DFT results

Task: estimate the r²SCAN+rVV10 result for the reaction 1/2 F2(g) → F(surface) on 15.7 F per nm² adsorbed on Ir(111) bearing a (2×2) quarter-monolayer of O in fcc hollows (surface unit cell of 1.02 nm²) (remark: this method missed its lab check; a rebuilt layer, which a real surface needn't reach).
Answer: cumulative average reaction energy up to this coverage, starting from zero -2.21 eV and average ΔE of reaction over the coverage range from 11.8 per nm² to the present coverage -1.92 eV

Task: estimate the HSE06//r²SCAN+rVV10 result for the reaction HBr(g) → HBr(surface, split or whole) on initially bare Si(111), with adatoms and rest atoms (2×2), after adsorbing 2.0 HBr per nm² (1.53 nm² cell) (remark: r2SCAN+rVV10 missed its lab check on metals; a rebuilt layer, which a real surface needn't reach).
Answer: cumulative average reaction energy up to this coverage, starting from zero -2.97 eV and average ΔE of reaction over the coverage range from 0.7 per nm² to the present coverage -2.93 eV

Q: What does rev-vdW-DF2//r²SCAN+rVV10 give for the reaction NH2(surface) + 1/2 Br2(g) → Br(surface) + 1/2 N2(g) + H2(g) on GaN(0001), with NH2 on three in four of the top Ga atoms and NH3 on the rest, after replacing 2.9 NH2 per nm² by Br (1.05 nm² cell) (remark: not checked against measurements; a rebuilt layer, which a real surface needn't reach; the polar slab has an unscreened field)?
A: The cumulative average reaction energy up to this coverage, starting from zero is -0.68 eV.

Task: estimate the r²SCAN+rVV10 result for the reaction H(surface) + 1/2 Cl2(g) → Cl(surface) + 1/2 H2(g) on H-passivated Ge(110) (one H per top Ge atom) in which 4.4 H/nm² have been swapped for Cl (surface unit cell of 1.36 nm²) (remark: this method missed its lab check on metals).
Answer: cumulative average reaction energy up to this coverage, starting from zero -1.65 eV

Task: estimate the rev-vdW-DF2//r²SCAN+rVV10 result for the reaction H2O(g) → O(surface) + H2(g) on diamond(100)-(2×1), with one H on each dimer atom, after adsorbing 7.9 O per nm² (surface unit cell of 1.01 nm²) (remark: r2SCAN+rVV10 missed its lab check on metals).
Answer: cumulative average reaction energy up to this coverage, starting from zero 0.57 eV

Task: estimate the RPBE//r²SCAN+rVV10 result for the reaction O(surface) + 2 HBr(g) → 2 Br(surface) + H2O(g) on initially bare amorphous Al2O3, after replacing 5.4 O per nm² by 2 Br each (1.11 nm² cell) (remark: not checked against measurements; a rebuilt layer, which a real surface needn't reach; one patch of a glass that a learned potential made; the slab may be too thin).
Answer: cumulative average reaction energy up to this coverage, starting from zero -0.42 eV and average ΔE of reaction over the coverage range from 2.7 per nm² to the present coverage 0.02 eV